Simulation summary

r2SCAN+rVV10 predicts that the etch step *Ga + *AsH2 + HBr(g) → *Ga-Br + AsH3(g) (HBr turning AsH2 into AsH3; once the site has reacted with 2 HBr) on adsorbate-free GaAs(110) (computational cell spanning 1.35 nm² in the surface plane) has a bond length d_Ga–Br in the product for the bond formed in the reaction of 2.36 Å.